indium telluride (InTe), two-dimensional (2D) nanosheet
functional: HSE06@PBE
ionization potential (IP): 5.81 eV

barium copper ruthenium arsenide (BaCuRuAs₂) (space group I4̄m2)
functional: SevenNet-l3i5 (machine-learned potential)
G_VRH: 24.15 GPa
aggregate Young's modulus Y (VRH): 64.34 GPa
largest normal-mode wavenumber at the simulation cell's Brillouin-zone center: 240.7 cm^-1
Hill-averaged Poisson ratio: 0.332
polycrystalline longitudinal elastic wave velocity v_l: 3.681 km/s
isotropic aggregate V_S: 1.845 km/s